With r²SCAN with half a core hole, we obtain for an O atom (neighbours Ga at 1.84 Å (which has 4 O), Ga at 1.85 Å (4 O), In at 2.21 Å (6 O)) in glassy InGaZnO4 (non-defective cell, melt-quench realization 8, spectrum broadened by 1 eV, photon energies calibrated using the experimental ZnO peak) (remark: such values missed their lab check; a learned potential made the glass) an O K-edge onset energy (σ = 0.25 Mb) of 532.58 eV, a centre of gravity of the oxygen K-edge X-ray absorption spectrum over 528–548 eV of 538.78 eV, an O K-edge XANES peak energy (peak 1 of 3) of 535.4 eV, an energy of the 2nd of 3 peaks in the O K-edge XANES of 537.1 eV and an energy of the 3rd of 3 absorption maxima at the oxygen K edge of 545.2 eV.

With r²SCAN with half a core hole, we obtain for an O atom (of a hydroxyl; neighbours Ga at 1.99 Å (which has 4 O), Zn at 2.03 Å (4 O), Zn at 2.15 Å (4 O); H at 0.969 Å; 0.97 Å from the defect) at interstitial H (charge +1; as a hydroxyl; nearest metals Ga at 2.4 Å, Zn at 2.4 Å, Zn at 2.6 Å, Ga at 3.2 Å and Zn at 3.4 Å) in amorphous In-Ga-Zn oxide (In:Ga:Zn = 1:3:6) (1 eV broadening, energy scale calibrated to ZnO's measured peak) (remark: such values missed their lab check; a learned potential made the glass) an O K-edge onset energy (σ = 0.25 Mb) of 534.44 eV, a centre of gravity of the oxygen K-edge X-ray absorption spectrum over 528–548 eV of 540.30 eV, an O K-edge XANES peak energy (peak 1 of 2) of 539.4 eV and an energy of the 2nd of 2 peaks in the O K-edge XANES of 543.7 eV.

Calculations on an O atom (neighbours Ga at 1.92 Å (which has 4 O), Ga at 1.93 Å (4 O), In at 2.14 Å (5 O); 2.51 Å from the defect) at an O vacancy (charge +2; the missing O was bonded to 1 In and 3 Ga; nearest metals Ga at 2.2 Å, In at 2.3 Å, Ga at 2.5 Å, Ga at 2.6 Å and Ga at 3.0 Å) in a-InGaZnO (In:Ga:Zn = 1:3:2) (spectrum broadened by 1 eV, photon energies calibrated using the experimental ZnO peak) with r²SCAN with a full core hole (remark: such values missed their lab check; a learned potential made the glass) yield an O K-edge onset energy (σ = 0.25 Mb) of 532.02 eV, a centre of gravity of the oxygen K-edge X-ray absorption spectrum over 528–548 eV of 538.35 eV, an O K-edge XANES peak energy (peak 1 of 4) of 533.7 eV, an energy of the 2nd of 4 peaks in the O K-edge XANES of 538.3 eV, an energy of the 3rd of 4 absorption maxima at the oxygen K edge of 544.0 eV and an energy of the 4th of 4 peaks in the oxygen K-edge X-ray absorption spectrum of 546.6 eV.

With r²SCAN with a full core hole, we obtain for the mean spectrum of 8 random O atoms in amorphous In-Ga-Zn oxide (In:Ga:Zn = 1:1:4) (defect-free, quenched sample 2, 1 eV broadening, energy scale calibrated to ZnO's measured peak) (remark: such values missed their lab check; a learned potential made the glass) an O K-edge onset energy (σ = 0.25 Mb) of 532.14 eV, a centre of gravity of the oxygen K-edge X-ray absorption spectrum over 528–548 eV of 538.53 eV and an energy of the sole O K-edge XANES peak of 534.5 eV.

Calculations on an O atom (neighbours Zn at 1.92 Å (which has 3 O), Zn at 2.05 Å (4 O), Zn at 2.06 Å (4 O), In at 2.18 Å (5 O); 2.78 Å from the defect) at an O vacancy (charge +2; the missing O was bonded to 4 Zn; nearest metals Zn at 2.4 Å, Zn at 2.5 Å, Zn at 2.5 Å, Zn at 2.6 Å and Zn at 2.8 Å) in a-InZnO (In:Zn = 1:3) (spectrum broadened by 1 eV, photon energies calibrated using the experimental ZnO peak) with r²SCAN with a full core hole (remark: such values missed their lab check; a learned potential made the glass) yield an O K-edge onset energy (σ = 0.25 Mb) of 531.77 eV, a centre of gravity of the oxygen K-edge X-ray absorption spectrum over 528–548 eV of 538.61 eV, an O K-edge XANES peak energy (peak 1 of 4) of 533.4 eV, an energy of the 2nd of 4 peaks in the O K-edge XANES of 538.3 eV, an energy of the 3rd of 4 absorption maxima at the oxygen K edge of 540.8 eV and an energy of the 4th of 4 peaks in the oxygen K-edge X-ray absorption spectrum of 546.5 eV.

With LAK with a full core hole on r²SCAN geometries, we obtain for an O atom (neighbours Zn at 1.92 Å (which has 5 O), Zn at 1.98 Å (5 O), Zn at 2.01 Å (4 O), In at 2.19 Å (5 O)) in amorphous In-Ga-Zn oxide (In:Ga:Zn = 1:1:2) (defect-free, quenched sample 3, 1 eV broadening, energy scale calibrated to ZnO's measured peak) (remark: such values missed their lab check; a learned potential made the glass) an O K-edge onset energy (σ = 0.25 Mb) of 531.90 eV, a centre of gravity of the oxygen K-edge X-ray absorption spectrum over 528–548 eV of 538.72 eV, an O K-edge XANES peak energy (peak 1 of 3) of 534.9 eV, an energy of the 2nd of 3 peaks in the O K-edge XANES of 537.4 eV and an energy of the 3rd of 3 absorption maxima at the oxygen K edge of 539.8 eV.

With LAK with a full core hole on r²SCAN geometries, we obtain for an O atom (neighbours Zn at 1.93 Å (which has 4 O), In at 2.01 Å (4 O), In at 2.08 Å (6 O)) in amorphous In-Ga-Zn oxide (In:Ga:Zn = 10:1:1) (defect-free, quenched sample 4, 1 eV broadening, energy scale calibrated to ZnO's measured peak) (remark: such values missed their lab check; a learned potential made the glass) an O K-edge onset energy (σ = 0.25 Mb) of 531.18 eV, a centre of gravity of the oxygen K-edge X-ray absorption spectrum over 528–548 eV of 538.44 eV, an O K-edge XANES peak energy (peak 1 of 3) of 534.1 eV, an energy of the 2nd of 3 peaks in the O K-edge XANES of 538.1 eV and an energy of the 3rd of 3 absorption maxima at the oxygen K edge of 542.6 eV.

With LAK with a full core hole on r²SCAN geometries, we obtain for an O atom (neighbours Ga at 1.87 Å (which has 4 O), Ga at 1.91 Å (4 O), In at 2.22 Å (6 O), In at 2.46 Å (6 O); 2.22 Å from the defect) at an O vacancy (charge +2; the missing O was bonded to 1 In and 2 Ga; nearest metals Ga at 2.0 Å, In at 2.1 Å, Ga at 2.3 Å, Zn at 2.7 Å and In at 3.4 Å) in a-InGaZnO (In:Ga:Zn = 3:1:1) (spectrum broadened by 1 eV, photon energies calibrated using the experimental ZnO peak) (remark: such values missed their lab check; a learned potential made the glass) an O K-edge onset energy (σ = 0.25 Mb) of 532.66 eV, a centre of gravity of the oxygen K-edge X-ray absorption spectrum over 528–548 eV of 538.35 eV, an O K-edge XANES peak energy (peak 1 of 2) of 535.0 eV and an energy of the 2nd of 2 peaks in the O K-edge XANES of 538.7 eV.